According to PBE0, C on O's site next to C on O's site in monoclinic HfO2 (space group P21/c) (remark: a level of C_O–C_O may be missing) has a binding energy (positive if they attract) (C_O(+1) + C_O(+1) → C_O–C_O(+2)) of 6.25 eV, a binding energy (positive if they attract) (C_O(0) + C_O(+1) → C_O–C_O(+1)) of 5.80 eV, a binding energy (positive if they attract) (C_O(-1) + C_O(+1) → C_O–C_O(0)) of 4.98 eV, a binding energy (positive if they attract) (C_O(-2) + C_O(+1) → C_O–C_O(-1)) of 3.81 eV, a binding energy (positive if they attract) (C_O(-1) + C_O(-1) → C_O–C_O(-2)) of 2.52 eV and a binding energy (positive if they attract) (C_O(-2) + C_O(-2) → C_O–C_O(-4)) of -1.09 eV.